Simulation summary

## ordered Ga0.8Al0.1In0.1As0.2P0.8 (space group C2, no. 5)
r²SCAN results
average distance from Al to its 4 nearest neighbors: 2.365 Å
average distance from In to its 4 nearest neighbors: 2.519 Å

## In6AlGaSe6S2 (space group P1)
HSE06+D3 results
average distance from Al to its 4 nearest neighbors: 2.503 Å

## Al4Ga2AsP5 (space group P1, no. 1)
r²SCAN results
average distance from Al to its 4 nearest neighbors: 2.383 Å

## ordered In0.6Al0.2Ga0.2P0.2As0.8 (space group C2, no. 5)
HSE06 results
average distance from Al to its 4 nearest neighbors: 2.461 Å
average distance from Ga to its 4 nearest neighbors: 2.469 Å

## ordered Al0.5In0.5S (space group Pmn2_1, no. 31)
GGA-PBEsol results
average distance from Al to its 4 nearest neighbors: 2.402 Å

## Ga6AlInAs6Sb2 (space group Pm)
r²SCAN results
average distance from Al to its 4 nearest neighbors: 2.521 Å
average distance from In to its 4 nearest neighbors: 2.656 Å

## AlVO3 (space group C2/m, no. 12)
r²SCAN results
average distance from Al to its 4 nearest neighbors: 1.881 Å
average distance from V to its 4 nearest neighbors: 1.946 Å

## Sr3Al2As4 (space group C2/c)
HSE06 results
average distance from Al to its 4 nearest neighbors: 2.494 Å